Calculated properties

PBEsol on HSE06 geometries run on monoclinic hafnia, titanium interstitial, charge +1, spin 1/2, about Ci symmetry, nucleus: Ti with 6 O at 2.02 to 2.52 Å and 2 Hf at 2.51 Å, part of the defect and with the most spin (remark: transition-metal guests' couplings missed their lab check; the orbital term is left out, and may be large) finished: dipolar hyperfine constant T for ⁴⁷Ti (A∥ = a_iso + 2T) = -7.62 MHz
PBEsol on HSE06 geometries run on HfZrO4 (HZO) [Pc], titanium on the hafnium site, polar orthorhombic phase, Hf and Zr in alternate (001) planes, charge -1, spin 1/2, about C1 symmetry, nucleus: Ti with 7 O at 2.03 to 2.42 Å, part of the defect and with the most spin (remark: transition-metal guests' couplings missed their lab check; the orbital term is left out, and may be large) finished: dipolar hyperfine constant T for ⁴⁷Ti (A∥ = a_iso + 2T) = 15.5 MHz
HSE06 run on rutile TiO2 [P42/mnm], interstitial H, charge 0, spin 1/2, about C1 symmetry, nucleus: Ti with 6 O at 1.88 to 2.02 Å, 2.83 Å from the atom with the most spin (remark: hardly checked against measurements for such a metal; the orbital term is left out, and may be large) finished: dipolar hyperfine constant T for ⁴⁷Ti (A∥ = a_iso + 2T) = -1.50 MHz